Computed values

bare TiN(100), surface Ti atom (bonded to 5 N, and to C of the adsorbate; 0.1 Å below the adsorbate-free surface's top heavy atom) beside intact adsorbed MgCp2, coverage 0.86 per nm² by PBEsol ΔSCF on r2SCAN+rVV10 geometries (remark: its lab check passed, but had no case like this; partly dissociated, with a bond stretched by over 18%) → Ti 2p3/2 core-level shift with respect to the substrate line 0.09 eV
hydroxylated anatase TiO2(001), with 4.7 terminal OH per nm², surface Ti atom (bonded to 5 O, and to Cl of the adsorbate; 1.6 Å below the adsorbate-free surface's top heavy atom; one of 2 alike) beside intact adsorbed TiCl4, coverage 0.78 per nm² by PBEsol ΔSCF on r2SCAN+rVV10 geometries (remark: its lab check passed, but had no case like this; the real surface's full reconstruction is left out; a bond of the surface opens; less sure for a transition metal in a compound) → Ti 2p3/2 core-level shift with respect to the substrate line -0.14 eV